Simulation summary

Compound; Symmetry; Case; Theory; Remark; Result; experimental value
Zn6Se5O; Pm, monoclinic; -; AM05; -; conduction-band effective mass 0.08 m0; -
AlNbO4; P2/c, monoclinic; +2% biaxial strain in the (100) plane, other dimensions held; r²SCAN; -; ε(0) 25; unstrained AlNbO4 (C2/m): static permittivity = 12 (ceramic, at microwave frequency)
CaBi2S4; R-3m, rhombohedral; -; rev-vdW-DF2; -; formation energy -1.0 eV atom⁻¹; -
SrRhFeB2; I-4m2, tetragonal; -; GGA-PBEsol; -; "elastic stiffness c33 134.2 GPa; elastic stiffness c44 31.35 GPa; Poisson's ratio from the Hill-averaged bulk and shear moduli 0.252; aggregate compressional wave velocity VP 5.191 km s⁻¹; S-wave velocity of the polycrystalline material 2.987 km s⁻¹; Debye temperature from elastic constants 401.6 K"; -
YRu2GeSi; I4mm, tetragonal; -; MN15-L; -; average DOS within approximately ±0.2 eV of the Fermi level 0.474 states/eV per atom; -
BaCdSn; Imm2, orthorhombic; -; GGA-PBEsol; doubtful; room-temperature resistivity 68 uOhm cm; -
CdBeZn2S4; R3m, rhombohedral; -; LDA; -; conduction-band effective mass 0.19 m0; -
GaAl2P3; I-4m2, tetragonal; +2.4% uniaxial strain along [001], other dimensions held; HSE06; -; theoretical Eg (direct) 2.690 eV; -
Sc4TiO8; C2/m, monoclinic; +0.75% biaxial strain in the (010) plane; r²SCAN; -; "first-shell O bond distance (max.) 2.395 angstrom; relative change in the (010) interplanar spacing -0.346 %"; -
La6Al2O; Fm-3m; -0.75% uniaxial strain along [110]; HISS; -; theoretical bandgap 0.0 eV; -
Sn7Ge3PbSi; P3m1, trigonal; at 1.5 GPa; HSE06; -; theoretical bandgap 0.0 eV; -
ordered NiAl0.75In1.25; P-43m, cubic; -; MACE-MPA-0 (machine-learned potential); -; formation energy -0.2 eV atom⁻¹; -
BaCaBiF; P4/nmm, tetragonal; -; SevenNet-l3i5+D3(BJ) (machine-learned potential); -; "elastic stiffness c44 2.84 GPa; Poisson's ratio from the Hill-averaged bulk and shear moduli 0.440; aggregate compressional wave velocity VP 2.511 km s⁻¹; S-wave velocity of the polycrystalline material 0.823 km s⁻¹; Debye temperature from elastic constants 88.36 K"; -
In5GaAs3Sb3; P3m1, trigonal; -; PET-MAD-S 1.6 (machine-learned potential); -; "elastic stiffness c44 21.11 GPa; Poisson's ratio from the Hill-averaged bulk and shear moduli 0.294; empirically estimated Vickers hardness 3.504 GPa; aggregate compressional wave velocity VP 3.784 km s⁻¹; S-wave velocity of the polycrystalline material 2.042 km s⁻¹; Debye temperature from elastic constants 216.8 K"; -
ordered ZrPtSe3.5Te0.5; P3m1, trigonal; +1.5% uniaxial strain along [1-100], other dimensions held; rVV10; -; lowest optical phonon frequency at Γ (imaginary shown as negative) 18.61 cm^-1; -
VCu; Pmma, orthorhombic; -; vdW-DF; -; formation energy 0.1 eV atom⁻¹; -
In3Zn2Sn; P4/mmm, tetragonal; on the lattice of Mg3Zn2Sn; HSE06; -; average DOS within approximately ±0.2 eV of the Fermi level 0.340 states/eV per atom; -
YMgAl; Imma, orthorhombic; -; OFR2; -; formation energy -0.3 eV atom⁻¹; -
ordered Al0.25In0.75Sb; P-43m, cubic; -; GGA-PBEsol; doubtful: two programs disagree under PBEsol; "isotropic average of the lattice thermal conductivity tensor at room temperature 10.33 W/(m K); isotopically pure lattice thermal conductivity κ_pure at room temperature, averaged over x, y and z 10.38 W/(m K)"; -
MgInAlTe4; I-4, tetragonal; +2% uniaxial strain along [100]; r²SCAN; -; cell volume per atom 35 Å3/atom; -
Mg2ScAu; P4mm, tetragonal; -; GGA-PBEsol; -; K0 59 GPa; -
BaLuO6Br; P312, trigonal; at 3 GPa; vdW-DF2; -; cell volume per atom 16 Å3/atom; -
B5P2AsBiSb; P1, triclinic; -; optB86b-vdW; -; alloy formation enthalpy from the C2 parent compounds B5P2AsSb2 and B5P2AsBi2 0.825 meV per atom; -
CaMgSe2; R3m, rhombohedral; -; LDA; -; "harmonic average of the effective mass of holes over crystal directions 0.354 m0; energy relative to the R-3m phase 72.27 meV per atom"; -